Within DFT (PBE), C4Hf2TiW in C2/m is found to have a volume of 11.3 Å³/atom.
W substituting for Sc in B2 ScAl in Pm-3m (1 in 16) was studied in r2SCAN meta-GGA, where its substitution energy equals 2.09 eV.
Within PET-OMAD-S (machine-learned potential), a neutral Cu vacancy in Sr2CuO2Br2 in I4/mmm (35-atom cell, from the pure elements) (remark: doubtful: it includes the strain energy of another functional's geometry) is found to have a formation energy of 1.23 eV.
The (110) face of B2 MoTa (18.1 Å film) was studied in DFT (PBEsol), where its work function equals 4.69 eV.
The (110) face of rock-salt calcium monotelluride (4.5 Å film) was studied in PBE+D3(BJ) (remark: doubtful: it includes the strain energy of another functional's geometry), where its surface energy equals 0.73 J/m2.
As_P in a sheet of PPbTe3 (1 in 6) was studied in r2SCAN meta-GGA, where its lattice constant a equals 7.472 Å, its height between the outermost atoms equals 3.815 Å, its mean distance from the doped site to its 4 nearest neighbours equals 2.540 Å and its change in area per atom equals 0.185 %.
Within PBE+D3(BJ), a two-dimensional structure of Ga2SSe in R3m (2 layers) (remark: doubtful) is found to have an ionization potential of 5.95 eV.
NaLi2Ga3S3Se3 in P31m was studied in PBEsol+D3(BJ) (remark: doubtful: it includes the strain energy of another functional's geometry), where its formation energy equals -0.87 eV/atom.